formula & symmetry & case & theory & remark & surface energy [J/m²] & lab value \\
\hline
ThPb$_3$ & #221 & (211)-oriented surface & PBE & - & 0.58 & - \\
B$_4$AsP$_3$ & #156 & (11$\bar{2}$0)-oriented surface & r2SCAN & - & 1.75 & - \\
yttrium monohydride & #131 & (111)-oriented surface & r2SCAN+rVV10 & - & 1.45 & - \\
anti-ThCr2Si2-type La$_2$BiO$_2$ & - & (001)-oriented surface & r2SCAN & - & 0.99 & - \\
La3SnN & Pm-3m & (110) surface & r2SCAN+rVV10 & - & 1.09 & - \\
B2 TmMg & #221 & (210)-oriented surface & r2SCAN & - & 1.16 & - \\
LaPaO$_4$ & #123 & (100)-oriented surface & r2SCAN+rVV10 & - & 1.13 & - \\
BaSrPtAg & #59 & (001)-oriented surface & PBE & - & 0.21 & - \\
elemental silver & #225 & (331)-oriented surface & r2SCAN & - & 1.04 & Ag (Fm-3m): mean surface energy = 1.12 J/m² (solid at melting point) \\
YPd$_3$S$_4$ & #223 & (211)-oriented surface, different surface termination & r2SCAN+rVV10 & - & 1.11 & - \\
γ-magnesium orthosilicate & - & (110)-oriented surface & r2SCAN & - & 1.94 & - \\
neodymium magnesium titanate & #148 & (10$\bar{1}$4)-oriented surface & r2SCAN & - & 1.23 & - \\
Ag$_2$PdO$_2$ & #71 & (015)-oriented surface & r2SCAN+rVV10 & - & 0.97 & - \\
YTeBr & Cmcm & (010) surface & r2SCAN+D4 & - & 0.07 & - \\
BaRh$_2$B$_2$H & #139 & (001)-oriented surface, different surface termination & r2SCAN & perhaps lowered by a distortion & 0.54 & - \\
face-centered cubic copper & - & (331)-oriented surface & PBE & - & 1.53 & Cu (Fm-3m): mean surface energy = 1.65 J/m² (solid-vapour) \\